RhCuAg7 (Imm2) by HSE -> calculated E_gap 0.0 eV
Hg₂ZnS₃ (mercury zinc sulfide) (#36) by GGA-PBEsol -> calculated E_gap 0.2 eV
Sr-In-Bi compound Sr₂In₃Bi₂ (#12) by GGA-PBEsol -> calculated E_gap 0.0 eV
Cu4In3Sn3Sb2 (Cm) by HSE -> calculated E_gap 0.0 eV
ordered Rb₀.₅Cs₀.₅Au₂As₀.₅P₀.₅ (#22) by revPBE0 -> calculated E_gap 2.4 eV
In₂B₂PAs₃ (#115) by DFT-LDA -> calculated E_gap 0.0 eV
AuIn₂Sn₂Sb (gold indium tin antimonide) (#166) by WC -> calculated E_gap 0.0 eV
ordered Cd₀.₂Zn₀.₈S₀.₄Se₀.₆ (#160) by mBEEF -> calculated E_gap 2.0 eV
Rh2InP (Pmmn), (100) surface, 5.3 Å film by HSE -> calculated E_gap 0.0 eV
Ni-Cu-Al compound Ni₄CuAl₃ (#123) by HSE -> calculated E_gap 0.0 eV
AgTaN₂ (silver tantalum nitride) (#122) by vdW-DF3-opt1 -> calculated E_gap 1.1 eV
V-Cr compound VCr₇ (#139), (100) surface plane, 6.0 Å thick film by r2SCAN+rVV10 -> calculated E_gap 0.0 eV
CaO₂ (calcium oxide) (#15), (010) surface plane, 5.3 Å thick film by HISS -> calculated E_gap 3.4 eV
GaAgMg₂Se₃S (#8) by HSE -> calculated E_gap 2.7 eV
V-Ag-Al compound VAgAl₂ (#123), (110) surface plane, 3.9 Å thick film by HSE -> calculated E_gap 0.0 eV
Mg-Pd-Ga compound MgPd₆Ga₈, (101̄1)-oriented slab, ~12 Å thick, indexed on the ordered crystal's axes, outermost Ga replaced by Al by HSEsol -> calculated E_gap 0.0 eV
CaScSe₂ (calcium scandium selenide) (#166), (101̄0) surface plane, 4.5 Å thick film by r²SCAN -> calculated E_gap 0.0 eV
Mg-Y compound MgY₂ (#123) by OFR2 -> calculated E_gap 0.0 eV
Pt-Pd-Zn compound Pt₂Pd₃Zn₂ (#12), (100) surface plane, 4.4 Å thick film by HSE -> calculated E_gap 0.0 eV
YZr2N3 (P-3m1), (11-20) surface, 9.8 Å film by HSE -> calculated E_gap 0.0 eV
HgSb₂ (mercury antimonide), (110)-oriented slab, ca. 10 Å thick, outermost antimony exchanged for bismuth by HSE -> calculated E_gap 0.0 eV
Ni3Al (Pmmn), (100) surface, 4.0 Å film by HSE12s -> calculated E_gap 0.0 eV [lab value: bulk Ni3Al (Cu3Au type, Pm-3m): band gap = 0 eV (a metal, no gap)]
InSbTe₃ (#62), ultrathin sheet, number of layers: 2 by HISS -> calculated E_gap 1.2 eV
AgNa₂AsS₄ (#82), (100) surface plane, 3.5 Å thick film by HSE -> calculated E_gap 3.2 eV
Ba-Ca-Pb compound BaCaPb (#129), (101) surface plane, 4.4 Å thick film by rev-vdW-DF2 -> calculated E_gap 0.0 eV
Mg-In-Ga compound MgIn₂Ga₂ (#127) by HSE -> calculated E_gap 0.0 eV
Sr₄PbO₆ (strontium lead oxide) (#167) by HSE -> calculated E_gap 3.4 eV
Au-Zn-Al compound Au₂Zn₂Al (#36) by HSE -> calculated E_gap 0.0 eV
La₃B₂N₄ (#71) by HSEsol+SOC -> calculated E_gap 0.0 eV
InSe3 (P1) by HISS -> calculated E_gap 1.9 eV
CdGa₂SnO₆ (cadmium gallium tin oxide) (#15), (001) surface plane, 11.1 Å thick film by HSE -> calculated E_gap 2.4 eV
Ti-V compound TiV₃ (#63), (001) surface plane, 4.2 Å thick film by HSE -> calculated E_gap 0.0 eV